Computed values

When rhombohedral Rh₄BiP₃S₄ (R3, #146) is calculated with PBE0 (remark: doubtful: it includes the strain energy of another functional's geometry), the RhBiS–RhPS mixing energy (P213 endmembers as reference) is 97.19 meV per atom.